Q: What does DFT-PBEsol give for HfOSe (P4/nmm)?
A: The V/N is 14.3 A^3/atom.